Computed values

r²SCAN+SOC predicts that HfZrN in #10 (remark: doubtful: it includes the strain energy of another functional's geometry) has an energy of mixing from Hf2N and Zr2N in the P-3m1 structure of -0.695 meV/atom.